{"formula": "TaNbP2", "sg": "Imm2", "case": "Imm2 order with 50% unlike pairs", "xc": "DFT-PBEsol", "volume [Å³/atom]": 15.5}